- isolated system of one neutral argon atom and one neutral selenium atom, lowest state found, referenced to the free atoms: scalar-relativistic ωB97M-V (remark: not checked against measurements) two-body interaction energy at 3 Å separation 0.098 eV, two-body interaction energy at 3.25 Å separation 0.019 eV
- isolated system of one neutral chromium atom and one neutral selenium atom, lowest state found, referenced to the free atoms: scalar-relativistic MP2 (remark: not checked against measurements; less sure, as one determinant describes the pair poorly) two-body interaction energy at 2 Å separation -1.793 eV
- system of two uncharged B atoms in free space, lowest state found, referenced to the free atoms: scalar-relativistic PBE0 (remark: not checked against measurements) two-body interaction energy at 0.25 Å separation 444.2 eV, two-body interaction energy at 0.3 Å separation 297.3 eV, two-body interaction energy at 0.35 Å separation 206.1 eV, two-body interaction energy at 0.4 Å separation 147.8 eV, two-body interaction energy at 0.45 Å separation 109.5 eV, two-body interaction energy at 0.5 Å separation 83.46 eV
- an isolated pair of neutral B and Y atoms, lowest electronic state found, relative to the separate atoms: scalar-relativistic LDA (remark: not checked against measurements) two-body interaction energy at 1.5 Å separation 1.361 eV, two-body interaction energy at 1.6 Å separation -0.160 eV, two-body interaction energy at 1.8 Å separation -1.733 eV, two-body interaction energy at 2 Å separation -2.999 eV
- isolated system of one neutral gallium atom and one neutral yttrium atom, lowest state found, referenced to the free atoms: scalar-relativistic r2SCAN (remark: not checked against measurements) two-body interaction energy at 0.7 Å separation 586.5 eV, two-body interaction energy at 0.8 Å separation 345.1 eV, two-body interaction energy at 0.9 Å separation 215.2 eV, two-body interaction energy at 1 Å separation 139.1 eV, two-body interaction energy at 1.1 Å separation 91.43 eV, two-body interaction energy at 1.2 Å separation 60.48 eV
- isolated system of one neutral cobalt atom and one neutral lead atom, lowest state found, referenced to the free atoms: scalar-relativistic PBE0 (remark: not checked against measurements; lacks spin-orbit coupling, which matters here) two-body interaction energy at 1 Å separation 189.6 eV, two-body interaction energy at 1.1 Å separation 122.1 eV, two-body interaction energy at 1.2 Å separation 78.79 eV, two-body interaction energy at 1.3 Å separation 50.94 eV, two-body interaction energy at 1.4 Å separation 32.94 eV, two-body interaction energy at 1.5 Å separation 21.06 eV
- an isolated pair of neutral In and Te atoms, lowest electronic state found, relative to the separate atoms: scalar-relativistic CCSD(T) (remark: not checked against measurements) two-body interaction energy at 0.9 Å separation 467.9 eV, two-body interaction energy at 1 Å separation 296.4 eV, two-body interaction energy at 1.1 Å separation 188.0 eV, two-body interaction energy at 1.2 Å separation 120.2 eV, two-body interaction energy at 1.3 Å separation 77.79 eV, two-body interaction energy at 1.4 Å separation 50.73 eV
- an isolated pair of neutral Mg and Pd atoms, lowest electronic state found, relative to the separate atoms: scalar-relativistic LDA (remark: not checked against measurements) two-body interaction energy at 1.8 Å separation -0.161 eV, two-body interaction energy at 2 Å separation -1.659 eV, two-body interaction energy at 2.2 Å separation -2.117 eV
- isolated system of one neutral silver atom and one neutral barium atom, lowest state found, referenced to the free atoms: scalar-relativistic CCSD(T) (remark: not checked against measurements) two-body interaction energy at 1.8 Å separation 9.871 eV, two-body interaction energy at 2 Å separation 4.153 eV, two-body interaction energy at 2.2 Å separation 1.387 eV, two-body interaction energy at 2.4 Å separation -0.030 eV, two-body interaction energy at 2.6 Å separation -0.775 eV
- isolated system of one neutral lithium atom and one neutral selenium atom, lowest state found, referenced to the free atoms: scalar-relativistic Hartree-Fock (remark: not checked against measurements) two-body interaction energy at 0.8 Å separation 54.53 eV, two-body interaction energy at 0.9 Å separation 36.15 eV, two-body interaction energy at 1 Å separation 24.90 eV, two-body interaction energy at 1.1 Å separation 17.30 eV, two-body interaction energy at 1.2 Å separation 11.84 eV, two-body interaction energy at 1.3 Å separation 7.860 eV
- isolated system of one neutral oxygen atom and one neutral iridium atom, lowest state found, referenced to the free atoms: scalar-relativistic ωB97M-V (remark: not checked against measurements) two-body interaction energy at 0.5 Å separation 915.2 eV, two-body interaction energy at 0.6 Å separation 495.5 eV, two-body interaction energy at 0.7 Å separation 271.0 eV
- isolated system of one neutral thallium atom and one neutral lead atom, lowest state found, referenced to the free atoms: scalar-relativistic MP2 (remark: not checked against measurements; lacks spin-orbit coupling, which matters here) two-body interaction energy at 2 Å separation 4.500 eV, two-body interaction energy at 2.2 Å separation 1.004 eV, two-body interaction energy at 2.4 Å separation -0.830 eV, two-body interaction energy at 2.6 Å separation -1.620 eV
- an isolated pair of neutral C and K atoms, lowest electronic state found, relative to the separate atoms: scalar-relativistic ωB97M-V (remark: not checked against measurements) two-body interaction energy at 0.35 Å separation 791.2 eV, two-body interaction energy at 0.4 Å separation 570.2 eV, two-body interaction energy at 0.45 Å separation 426.2 eV, two-body interaction energy at 0.5 Å separation 328.6 eV, two-body interaction energy at 0.6 Å separation 203.7 eV, two-body interaction energy at 0.7 Å separation 123.2 eV
- an isolated pair of neutral Sc and I atoms, lowest electronic state found, relative to the separate atoms: scalar-relativistic MP2 (remark: not checked against measurements; less sure, as one determinant describes the pair poorly) two-body interaction energy at 0.45 Å separation 2531.5 eV, two-body interaction energy at 2.4 Å separation -2.840 eV
- isolated system of one neutral calcium atom and one neutral krypton atom, lowest state found, referenced to the free atoms: scalar-relativistic MP2 (remark: not checked against measurements) two-body interaction energy at 0.4 Å separation 2556.6 eV, two-body interaction energy at 0.45 Å separation 1804.4 eV, two-body interaction energy at 0.5 Å separation 1307.6 eV, two-body interaction energy at 0.6 Å separation 749.4 eV, two-body interaction energy at 0.7 Å separation 470.3 eV, two-body interaction energy at 0.8 Å separation 309.9 eV
- isolated system of one neutral scandium atom and one neutral hafnium atom, lowest state found, referenced to the free atoms: scalar-relativistic Hartree-Fock (remark: not checked against measurements) two-body interaction energy at 0.3 Å separation 8568.6 eV, two-body interaction energy at 0.35 Å separation 5708.9 eV, two-body interaction energy at 0.4 Å separation 3905.8 eV, two-body interaction energy at 0.45 Å separation 2718.7 eV, two-body interaction energy at 0.5 Å separation 1939.6 eV, two-body interaction energy at 0.6 Å separation 1061.8 eV
- an isolated pair of neutral S and Ru atoms, lowest electronic state found, relative to the separate atoms: scalar-relativistic PBE0 (remark: not checked against measurements) two-body interaction energy at 0.25 Å separation 7633.7 eV, two-body interaction energy at 0.3 Å separation 5035.1 eV, two-body interaction energy at 0.35 Å separation 3507.3 eV, two-body interaction energy at 0.4 Å separation 2466.0 eV, two-body interaction energy at 0.45 Å separation 1757.9 eV, two-body interaction energy at 0.5 Å separation 1288.3 eV
- system of two uncharged F atoms in free space, lowest state found, referenced to the free atoms: scalar-relativistic r2SCAN (remark: not checked against measurements) two-body interaction energy at 0.7 Å separation 56.52 eV, two-body interaction energy at 0.8 Å separation 28.64 eV, two-body interaction energy at 0.9 Å separation 13.72 eV, two-body interaction energy at 1 Å separation 5.740 eV, two-body interaction energy at 1.1 Å separation 1.536 eV, two-body interaction energy at 1.2 Å separation -0.565 eV
- isolated system of one neutral sulfur atom and one neutral calcium atom, lowest state found, referenced to the free atoms: scalar-relativistic CCSD(T) (remark: not checked against measurements) two-body interaction energy at 0.15 Å separation 11148.8 eV, two-body interaction energy at 0.2 Å separation 6396.4 eV, two-body interaction energy at 0.25 Å separation 4073.9 eV, two-body interaction energy at 0.3 Å separation 2807.6 eV, two-body interaction energy at 0.35 Å separation 1932.6 eV, two-body interaction energy at 0.4 Å separation 1365.9 eV
- an isolated pair of neutral Br and Tl atoms, lowest electronic state found, relative to the separate atoms: scalar-relativistic Hartree-Fock (remark: not checked against measurements) two-body interaction energy at 0.35 Å separation 9714.6 eV, two-body interaction energy at 0.4 Å separation 6714.6 eV, two-body interaction energy at 0.45 Å separation 4740.5 eV, two-body interaction energy at 0.5 Å separation 3374.0 eV, two-body interaction energy at 0.6 Å separation 1812.9 eV, two-body interaction energy at 0.7 Å separation 1057.6 eV
- isolated system of one neutral gallium atom and one neutral tantalum atom, lowest state found, referenced to the free atoms: scalar-relativistic PBE0 (remark: not checked against measurements; lacks spin-orbit coupling, which matters here) two-body interaction energy at 1.6 Å separation 11.55 eV, two-body interaction energy at 1.8 Å separation 4.180 eV, two-body interaction energy at 2 Å separation 0.701 eV, two-body interaction energy at 2.2 Å separation -1.034 eV, two-body interaction energy at 2.4 Å separation -1.813 eV
- isolated system of one neutral helium atom and one neutral strontium atom, lowest state found, referenced to the free atoms: scalar-relativistic r2SCAN (remark: not checked against measurements) two-body interaction energy at 2.2 Å separation 0.611 eV, two-body interaction energy at 2.4 Å separation 0.436 eV, two-body interaction energy at 2.6 Å separation 0.329 eV, two-body interaction energy at 2.8 Å separation 0.252 eV, two-body interaction energy at 3 Å separation 0.193 eV, two-body interaction energy at 3.25 Å separation 0.136 eV
- isolated system of one neutral helium atom and one neutral tellurium atom, lowest state found, referenced to the free atoms: scalar-relativistic Hartree-Fock (remark: not checked against measurements) two-body interaction energy at 0.35 Å separation 626.5 eV, two-body interaction energy at 0.4 Å separation 446.8 eV, two-body interaction energy at 0.45 Å separation 329.2 eV, two-body interaction energy at 0.5 Å separation 249.6 eV, two-body interaction energy at 0.6 Å separation 152.1 eV, two-body interaction energy at 0.7 Å separation 95.21 eV
- isolated system of one neutral krypton atom and one neutral gold atom, lowest state found, referenced to the free atoms: scalar-relativistic LDA (remark: not checked against measurements) two-body interaction energy at 2.4 Å separation -0.008 eV, two-body interaction energy at 2.6 Å separation -0.203 eV, two-body interaction energy at 2.8 Å separation -0.240 eV, two-body interaction energy at 3 Å separation -0.220 eV
- isolated system of one neutral argon atom and one neutral tantalum atom, lowest state found, referenced to the free atoms: scalar-relativistic Hartree-Fock (remark: not checked against measurements; lacks spin-orbit coupling, which matters here) two-body interaction energy at 2.8 Å separation 0.492 eV, two-body interaction energy at 3 Å separation 0.384 eV, two-body interaction energy at 3.25 Å separation 0.246 eV, two-body interaction energy at 3.5 Å separation 0.154 eV
- isolated system of one neutral vanadium atom and one neutral nickel atom, lowest state found, referenced to the free atoms: scalar-relativistic ωB97M-V (remark: not checked against measurements) two-body interaction energy at 0.5 Å separation 1100.2 eV, two-body interaction energy at 0.6 Å separation 560.6 eV, two-body interaction energy at 0.7 Å separation 305.5 eV, two-body interaction energy at 0.8 Å separation 176.7 eV, two-body interaction energy at 0.9 Å separation 104.7 eV, two-body interaction energy at 1 Å separation 61.78 eV
- isolated system of one neutral nitrogen atom and one neutral sulfur atom, lowest state found, referenced to the free atoms: scalar-relativistic MP2 (remark: not checked against measurements) two-body interaction energy at 0.8 Å separation 66.94 eV, two-body interaction energy at 0.9 Å separation 34.82 eV, two-body interaction energy at 1 Å separation 15.96 eV, two-body interaction energy at 1.1 Å separation 5.263 eV, two-body interaction energy at 1.2 Å separation -0.546 eV, two-body interaction energy at 1.3 Å separation -3.449 eV
- isolated system of one neutral scandium atom and one neutral zirconium atom, lowest state found, referenced to the free atoms: scalar-relativistic Hartree-Fock (remark: not checked against measurements) two-body interaction energy at 1.2 Å separation 57.20 eV, two-body interaction energy at 1.3 Å separation 38.30 eV, two-body interaction energy at 1.4 Å separation 25.76 eV, two-body interaction energy at 1.5 Å separation 17.40 eV, two-body interaction energy at 1.6 Å separation 11.90 eV, two-body interaction energy at 1.8 Å separation 5.707 eV
- an isolated pair of neutral Be and Sb atoms, lowest electronic state found, relative to the separate atoms: scalar-relativistic LDA (remark: not checked against measurements) two-body interaction energy at 0.9 Å separation 64.71 eV, two-body interaction energy at 1 Å separation 42.40 eV, two-body interaction energy at 1.1 Å separation 28.38 eV, two-body interaction energy at 1.2 Å separation 19.11 eV, two-body interaction energy at 1.3 Å separation 12.75 eV, two-body interaction energy at 1.4 Å separation 8.295 eV
- an isolated pair of neutral Ti and Bi atoms, lowest electronic state found, relative to the separate atoms: scalar-relativistic PBE0 (remark: not checked against measurements; lacks spin-orbit coupling, which matters here) two-body interaction energy at 1.8 Å separation 7.108 eV, two-body interaction energy at 2 Å separation 1.949 eV, two-body interaction energy at 2.2 Å separation -0.426 eV, two-body interaction energy at 2.4 Å separation -1.407 eV
- isolated system of one neutral copper atom and one neutral iodine atom, lowest state found, referenced to the free atoms: scalar-relativistic LDA (remark: not checked against measurements) two-body interaction energy at 1.3 Å separation 35.69 eV, two-body interaction energy at 1.4 Å separation 21.35 eV, two-body interaction energy at 1.5 Å separation 12.08 eV, two-body interaction energy at 1.6 Å separation 6.037 eV, two-body interaction energy at 1.8 Å separation -0.409 eV, two-body interaction energy at 2 Å separation -2.924 eV
- isolated system of one neutral tin atom and one neutral osmium atom, lowest state found, referenced to the free atoms: scalar-relativistic r2SCAN (remark: not checked against measurements) two-body interaction energy at 0.4 Å separation 8318.8 eV, two-body interaction energy at 0.45 Å separation 5762.2 eV, two-body interaction energy at 0.5 Å separation 4121.3 eV, two-body interaction energy at 0.6 Å separation 2260.3 eV, two-body interaction energy at 0.7 Å separation 1294.2 eV, two-body interaction energy at 0.8 Å separation 760.4 eV